Simulation summary

1. RhSe4Ti2 [C2/m], (101) surface plane: DFT (r2SCAN) (remark: on (101), nearest to Rh) dissociative adsorption barrier of gas-phase H2 (r2SCAN) 1.31 eV
2. ScRhTe [F-43m]: r2SCANh cell volume per atom 20.4 Å^3/atom
3. CdO7Sn3 [P-1], (-121) surface plane: DFT (r2SCAN) surface formation energy 1.09 J/m^2
4. LiUO2(AsO4)·4H2O [P4/n], (001) surface plane: HSE06, as a correction to r2SCAN+rVV10 ionisation potential at the HSE06 level 8.92 eV
5. Cu2O5Si2 [P21/c]: r2SCAN+U+rVV10 B0 30 GPa
6. GaGeIrPtTa2 [R3m], (11-20) surface plane: DFT (r2SCAN) surface formation energy 2.56 J/m^2
7. GaPd2Si [P21], (110) surface plane: DFT (r2SCAN) surface formation energy 0.96 J/m^2
8. BiO6Sr2V [Cmc21]: DFT (r2SCAN) position of the hole polaron level relative to the valence band edge 1.01 eV, STH binding energy 0.44 eV
9. Al2O9Te3 [P63/m]: hybrid DFT (HSE06) calculated direct band gap 4.90 eV, calculated Eg (with SOC) 4.88 eV
10. ordered inverse spinel In2MgO4 [P4122], (210) surface plane: DFT (r2SCAN) surface formation energy 1.41 J/m^2
11. BaHfO8Sr3Ti [Amm2], (110) surface plane: DFT (r2SCAN) surface formation energy 1.04 J/m^2
12. Si2TeSe3 [P42nm]: hybrid DFT (HSE06) calculated band gap Eg 1.03 eV
13. C3Ga2Mo4 [P-6m2]: DFT (r2SCAN) cell volume per atom 12.4 Å^3/atom
14. CaHfLi2Mg2N4 [P-3m1], (01-13) surface plane: r2SCAN+rVV10 surface formation energy 1.32 J/m^2
15. Mn8Si2B3 [Pmmn]: DFT (r2SCAN) (remark: the magnetic order is undecided) net spin moment 0.00 μB/atom
16. CrSe2 [P-3m1]: DFT (r2SCAN) net spin moment 0.77 μB/atom